clean NiSi(010) surface (indexed in Pnma with b as the shortest axis), surface Ni atom (bonded to 4 Si, and to C of the adsorbate; 0.3 Å above the adsorbate-free surface's top heavy atom) beside reacted Ni(CO)4 (split into C3NiO3 (on Ni and Si) and CO (on Ni)), coverage 0.89 per nm²; r2SCAN ΔSCF on r2SCAN+rVV10 geometries (remark: its lab check passed, but had no case like this; the thin slab distorts; the surface is metastable, as it has a lower form; other products may be lower); Ni 2p3/2 BE shift from the substrate signal: -0.08 eV; initial-state Ni 2p3/2 chemical shift referenced to the substrate signal: -0.07 eV; screening component of the substrate-referenced nickel 2p3/2 binding-energy shift: -0.01 eV